Within DFT-r2SCAN, rock salt LuBi (space group Fm-3m, No. 225) is found to have an atomic volume of 29.8 Å3/atom.
Li₆OsN₄ (space group P4₂/nmc, No. 137) was studied in DFT-r2SCAN, where its atomic volume equals 9.8 Å3/atom.
HfCoGe (space group Pnma) was studied in DFT-r2SCAN, where its atomic volume equals 15.1 Å3/atom.
CdGa₂O₄ (space group Imma, No. 74) was studied in DFT-r2SCAN, where its atomic volume equals 11.4 Å3/atom.
Mg3NiO4 (space group I4/mmm) was studied in r²SCAN+U, where its atomic volume equals 9.3 Å3/atom.
LiNi₃AlO₅ (space group Cm, No. 8) was studied in DFT-HSE06, where its atomic volume equals 8.6 Å3/atom.
YCuAl (space group P-62m, No. 189) was studied in DFT-r2SCAN, where its atomic volume equals 19.0 Å3/atom.
Within DFT-r2SCAN, Nd3CoGe2 (space group Pnma) is found to have an atomic volume of 24.6 Å3/atom.